Simulation summary

* AlF2I adsorbed on Al/Ni-terminated NiAl(110): rev-vdW-DF2 (remark: a bond is so stretched that an adsorbate may be little more than its pieces) shortest bond from adsorbate Al to surface Ni 2.31 Å, shortest bond from adsorbate Al to surface Al 2.75 Å, shortest bond from adsorbate F to surface Al 1.96 Å, shortest bond from adsorbate I to surface Ni 2.67 Å, shortest bond from adsorbate I to surface Al 2.98 Å, longest Al-F bond length within the adsorbate 1.79 Å